Calculated properties

cubic yttrium oxide, Y-site Sb, yttrium site having 6 oxygen neighbours, mean distance 2.28 Å, excess of spin-up over spin-down worth 0 μB at charge +2 and 1 μB at charge +1 / HSE06 hybrid DFT (remark: one charge is never the lowest (negative U)) / configuration-coordinate difference ΔQ between the q = +2 and q = +1 equilibrium geometries: 1.99 amu^½ Å / maximum atomic displacement between charge states +2 and +1: 0.22 Å
hexagonal lanthanum oxide [P-3m1], La-site Cu, total spin moment of 2 μB in the +2 charge state and 1 μB in the +1 charge state / HISS (remark: it has rearranged away from the named sites; the same atoms are lower as another defect) / configuration-coordinate difference ΔQ between the q = +2 and q = +1 equilibrium geometries: 3.75 amu^½ Å / maximum atomic displacement between charge states +2 and +1: 0.19 Å
InGaZnO4 (IGZO) [P2/m], Ga vacancy neighboring Ga-site Al, ordered-cation model, N↑ − N↓ equivalent to 1 μB at q = -2 and 0 μB at q = -3, q = -3 not in its lowest-energy configuration but a metastable one / HISS / configuration-coordinate difference ΔQ between the q = -2 and q = -3 equilibrium geometries: 4.75 amu^½ Å / maximum atomic displacement between charge states -2 and -3: 0.34 Å
C (carbon) [Fd-3m], substitutional Li, total spin moment of 3 μB in the 0 charge state and 2 μB in the -1 charge state / DD-r²SCAN (remark: the spin is unsure) / configuration-coordinate difference ΔQ between the q = 0 and q = -1 equilibrium geometries: 0.70 amu^½ Å / maximum atomic displacement between charge states 0 and -1: 0.14 Å
interstitial O near the interface of amorphous Al2O3 on amorphous InGaZnO4, 0.9 Å into the amorphous Al2O3 from interface 2, bonded to 2 O at charge +2, bonded to 3 Al at charge -2 / HSE06 hybrid DFT (remark: one site in one model; the glass itself may hold the carrier; its depth differs with its charge; this method missed its lab check; includes rebonding) / configuration-coordinate difference ΔQ between the +2 and +1 charge states: 5.7 amu^½ Å
O interstitial near the amorphous Al2O3/amorphous InGa3Zn2O8 interface, d = 6.9 Å from interface 2 into a-InGa3Zn2O8, bonding: 2 O (q = +2), 1 Ga + 2 In (q = -2) / HSE06 hybrid DFT (remark: one site in one model; this method missed its lab check; includes rebonding) / configuration-coordinate difference ΔQ between the +2 and +1 charge states: 9.0 amu^½ Å
alpha-alumina [R-3c], Al-site Bi, total spin moment of 0 μB in the 0 charge state and 1 μB in the -1 charge state / HSE06 hybrid DFT / configuration-coordinate difference ΔQ between the q = 0 and q = -1 equilibrium geometries: 3.68 amu^½ Å / maximum atomic displacement between charge states 0 and -1: 0.23 Å
CdTe (cadmium telluride), Cd-site Pb, total spin moment of 1 μB in the +1 charge state and 0 μB in the 0 charge state / HISS / configuration-coordinate difference ΔQ between the q = +1 and q = 0 equilibrium geometries: 3.21 amu^½ Å / maximum atomic displacement between charge states +1 and 0: 0.11 Å
HfSiO4 [I41/amd], Ti on Hf's site, net spin 1 μB at charge -1 and 2 μB at charge -2 / HISS / configuration-coordinate difference ΔQ between the q = -1 and q = -2 equilibrium geometries: 2.20 amu^½ Å / maximum atomic displacement between charge states -1 and -2: 0.27 Å
interstitial H in the GeO2/Ge(001) interface region, depth of 0.3 Å in amorphous GeO2 from interface 2, 1 O neighbor(s) in charge state +1, 1 Ge neighbor(s) in charge state -1 / HSE06 hybrid DFT (remark: one site in one model; one charge is only metastable; its rebonding leaves an atom further out short of a bond; this method missed its lab check; includes rebonding) / configuration-coordinate difference ΔQ between the +1 and -1 charge states: 19.0 amu^½ Å
zinc-blende GaAs [F-43m], As on Ga's site next to a vacancy of Ga, net spin 1 μB at charge 0 and 0 μB at charge -1 / r2SCAN meta-GGA (remark: depends on the cell's size) / configuration-coordinate difference ΔQ between the q = 0 and q = -1 equilibrium geometries: 1.86 amu^½ Å / maximum atomic displacement between charge states 0 and -1: 0.07 Å
wurtzite GaN [P63mc], Ge on Ga's site next to Li on Ga's site, net spin 2 μB at charge +1 and 1 μB at charge 0 / DD-r²SCAN / configuration-coordinate difference ΔQ between the q = +1 and q = 0 equilibrium geometries: 1.85 amu^½ Å / maximum atomic displacement between charge states +1 and 0: 0.23 Å